Simulation summary

With PBE+D3, we obtain for a Sb-for-Te substitution (site 3 of 7) in Cd$_3$Hg$_2$Zn$_2$Te$_7$ (R3m, no. 160) (dopant: Sb, 4.76%) a calculated energy of the lowest unoccupied state relative to the highest occupied state of 0.000 eV. Calculations on BC8 Si with HSE06 yield a calculated energy of the lowest unoccupied state relative to the highest occupied state of 0.000 eV.